1. ordered Si<sub>0.5</sub>Ge<sub>0.5</sub> (I-4m2, #119), under biaxial strain of -2.4% in the (001) plane: RPBE lowest Γ-point phonon frequency excluding acoustic modes (imaginary reported as negative) 82.24 1/cm
2. Ge (I4/mmm, #139): GGA-PBE lowest Γ-point phonon frequency excluding acoustic modes (imaginary reported as negative) 70.82 1/cm
3. C, sheet, +1.6% biaxial strain in its plane: LCBOP (force field) lowest Γ-point phonon frequency excluding acoustic modes (imaginary reported as negative) 829.0 1/cm
4. hexagonal WSi<sub>2</sub>, +2.4% (0001) biaxial strain, out-of-plane dimension fixed: SevenNet-l3i5 (machine-learned potential) lowest Γ-point phonon frequency excluding acoustic modes (imaginary reported as negative) 85.71 1/cm
5. Mn2SeTe (P-6m2): GGA-PBEsol lowest Γ-point phonon frequency excluding acoustic modes (imaginary reported as negative) 97.92 1/cm
6. NaBiHfTiO<sub>6</sub> (F-43m, #216): MACE-MPA-0 (machine-learned potential) lowest Γ-point phonon frequency excluding acoustic modes (imaginary reported as negative) -241.2 1/cm
7. PbSnSeTe (R3m, #160): SevenNet-l3i5 (machine-learned potential) lowest Γ-point phonon frequency excluding acoustic modes (imaginary reported as negative) 34.96 1/cm
8. MoS2, sheet, +1.5% uniaxial strain along a shortest lattice vector: GGA-PBE lowest Γ-point phonon frequency excluding acoustic modes (imaginary reported as negative) 273.2 1/cm
9. YTaO<sub>4</sub> (Cmmm, #65): SevenNet-0 (machine-learned potential) lowest Γ-point phonon frequency excluding acoustic modes (imaginary reported as negative) -51.10 1/cm
10. Cd<sub>2</sub>ZnSeTe<sub>2</sub> (Imm2, #44): PET-OMat-S (machine-learned potential) lowest Γ-point phonon frequency excluding acoustic modes (imaginary reported as negative) 35.51 1/cm
11. ordered InAs<sub>0.5</sub>Sb<sub>0.5</sub> (P-4m2, #115): r²SCAN lowest Γ-point phonon frequency excluding acoustic modes (imaginary reported as negative) 36.56 1/cm
12. Ba2TiReO6 (Fm-3m): MACE-MPA-0 (machine-learned potential) lowest Γ-point phonon frequency excluding acoustic modes (imaginary reported as negative) 115.8 1/cm